Computed values

MACE-MPA-0+D3(BJ) (machine-learned potential) run on BiCu₂CsCl₆ [R3̄], at 0.5 GPa finished: volume per atom = 31.7 Å³ per atom
PET-OMAD-S (machine-learned potential) run on Zn₂Hg₂Se₃Te [R3m] finished: bulk modulus B = 52 GPa
DFT (PBEsol) run on Mn₂CaP₂ [P3̄m1] finished: D(E) averaged from about 0.2 eV below to about 0.2 eV above EF = 0.666 states/eV per atom, spin polarization near the Fermi level = 13.18 %, maximum local spin moment = 1.656 Bohr magnetons
HISS run on WTa₂Zr [P4/mmm] finished: calculated band gap = 0.00 eV
PBEsol+DMFT run on CoRuY₄ [I422] finished: maximum dynamically screened moment of a d shell in the paramagnetic state = 0.156 Bohr magnetons, largest instantaneous d-shell moment m_inst = 1.457 Bohr magnetons, quasi-particle mass in units of the bare band mass = 1.080
DFT (PBEsol) run on Al₂La₂Se [R3̄m] finished: formation enthalpy = -1.08 eV/atom
DFT-LDA run on CuAlSnSe4 [I-4] finished: min. optical phonon freq. at Γ (imag. as negative) = 67.41 cm⁻¹
r2SCAN meta-GGA run on In₂YLa₅N₂ [I4/mmm] (remark: without LO-TO splitting) finished: highest phonon wavenumber at q = 0 (without LO–TO splitting) = 366 cm⁻¹